Formula  Case  Theory  Remark  Si–O distance for the scissile bond (attacked to departing atom) [angstrom]  d(Si–Br) between the attacked atom and the Br from the molecule [angstrom]  d(Br_molecule–H_transferred) [angstrom]  Distance between the leaving O and the transferred H [angstrom]
SiO$_2$ (amorphous, Si:OH = 6:1, model formula Si$_{36}$O$_{75}$H$_6$)  reaction Si-O + HBr → Si-Br + H-O of one molecule with one Si-O bond, molecule alongside, prior to cleavage of one 1.64 Å bond chosen for its low-lying saddle point, between the attacked Si (bonded to 4 O) and the leaving O (bonded to 2 Si, angle at O 125°)  r2SCAN+rVV10  the glass is a bond-switching model  1.64  3.68  1.43  4.05